Calculated properties

compound	symmetry	case	method	result
ZnCdTe2	P-4m2	-	GGA-PBE	maximum phonon frequency at Γ (simulation cell) 163.3 1/cm; ΔH_mix relative to CdTe (F-43m) and ZnTe (F-43m) 10.69 meV per atom
MgZn5S6	P31m	-	GGA-PBEsol	maximum phonon frequency at Γ (simulation cell) 360.3 1/cm; ΔH_mix relative to ZnS (P63mc) and MgS (P63mc) 5.884 meV per atom
Hf2SiGeO8	Fmm2	-	MACE-MPA-0 (machine-learned potential)	maximum phonon frequency at Γ (simulation cell) 1001 1/cm
S2Ta	-	two-dimensional crystal	GGA-PBEsol	maximum phonon frequency at Γ (simulation cell) 393.3 1/cm